First-principles data

Within r2SCAN, Fe2Co2B (Pmmn, No. 59) is found to have a cell volume per atom of 10.0 Å³/atom. Bi2Zn2Mn3In4Te8 (C2) was studied in r2SCAN+rVV10, where its cell volume per atom equals 32.9 Å³/atom. Within r2SCAN, Ba4PbC3 (C2/m, No. 12) is found to have a shear modulus of 12 GPa and a Young's modulus of 32 GPa. Within r2SCAN, a (010)-oriented surface of Co2MnSi (Cmcm, No. 63) is found to have a work function φ of 4.53 eV. MgZn2-type W2Ni3Si was studied in r2SCAN (remark: the magnetic order is undecided), where its total magnetic moment per atom equals 0.26 Bohr magnetons per atom. Within r2SCAN, NiNb3S6 (P6322, No. 182) is found to have a D_calc of 5.04 g/cm³, a decomposition energy ΔEd (compound minus competing phases) of -9 meV per atom, an atomisation energy per atom of 5.36 eV/atom and a density of states at the Fermi energy of 0.30 per eV per atom. When it is measured, the density is 5.15 g/cm³ (X-ray). Within r2SCAN+U, BaCo2RuO5 (Cm) is found to have a D_calc of 6.15 g/cm³, a decomposition energy ΔEd (compound minus competing phases) of 50 meV per atom and a density of states at the Fermi energy of 0.18 per eV per atom. Within r2SCAN+rVV10, the (11-20) surface of Cs3Eu2F9 (P-3m1) (remark: perhaps lowered by a distortion) is found to have a specific surface energy of 0.27 J/m2. Sc2Au3P4 (P21/c, No. 14) was studied in r2SCAN+rVV10, where its D_calc equals 7.26 g/cm³, its decomposition energy ΔEd (compound minus competing phases) equals 79 meV per atom, its atomisation energy per atom equals 4.52 eV/atom and its density of states at the Fermi energy equals 0.13 per eV per atom. Zn2In2NbN5 (C2, No. 5) was studied in r2SCAN, where its total magnetic moment per atom equals 0.00 Bohr magnetons per atom. Within r2SCAN, MgMn7H6 (Fm-3m, No. 225) is found to have a maximum local magnetic moment of 3.17 Bohr magnetons, a magnetization of 0.00 T, a magnitude of the spin polarisation of the Fermi-level density of states of 0.00 % and an energy gain of the FM state over the most stable alternative spin configuration of -99 meV per magnetic atom. pseudobrookite Fe2TiO5 was studied in r2SCAN, where its enthalpy of formation equals -2.27 eV/atom. In experiments on it, the formation enthalpy is -1753.5 kJ/mol (pseudobrookite, 298 K). Tl2MoO6 (P-1, No. 2) was studied in r2SCAN, where its cell volume per atom equals 13.2 Å³/atom. Within r2SCAN, Cd4MnFe4Al6S20 (R-3m, No. 166) is found to have a D_calc of 3.74 g/cm³, a decomposition energy ΔEd (compound minus competing phases) of 58 meV per atom and an atomisation energy per atom of 3.96 eV/atom. AgInS2 (Fd-3m) was studied in r2SCAN, where its D_calc equals 5.98 g/cm³ and its decomposition energy ΔEd (compound minus competing phases) equals 51 meV per atom. In experiments on AgInS2 (chalcopyrite, I-42d), the density is 5 g/cm³ (X-ray). The (321) surface of Mn2Be (I4/mcm) was studied in r2SCAN, where its work function φ equals 4.13 eV.